Computed values

formula; case; functional; remark; adiabatic electron affinity [eV]; anion VDE [eV]
gaseous ZnEt(NiPr2); name: (diisopropylamido)(ethyl)zinc; B2GP-PLYP-D3(BJ)//ωB97X-D3(BJ); "not checked against measurements; the ion is at best metastable"; -0.47; 0.31